Crystal; Space group; Case; Theory; Remark; Result
CoMn3Ni4; P4/mmm; uniaxial strain ε = +2.4% along [110]; BLYP; not the ground state; "near-Fermi-level density of states (DOS, window half-width ≈ 0.2 eV) 1.333 states/eV per atom; spin polarization P close to the Fermi level 12.39 %; maximum local spin moment 1.705 Bohr magnetons"
β-Mg2Si; -; biaxial ε_∥ = -1%, (001) plane; PET-MAD-S 1.6 (machine-learned potential); -; "elastic strain energy 1.941 meV atom⁻¹; avg. in-plane stress (+ = tension) -1.496 GPa"
MnRuBi4; P2/m; -; DFT (PBEsol); not the ground state; "polycrystalline P-wave velocity 3.284 km/s; speed of sound (shear waves, polycrystal) 1.830 km/s; θ_D^el 210.9 K"
Rb4HCl2Br; P2/m; -0.5% uniaxial strain along [100]; PET-OMAD-S (machine-learned potential); -; "elastic strain energy 0.037 meV atom⁻¹; tension-positive uniaxial stress -0.068 GPa"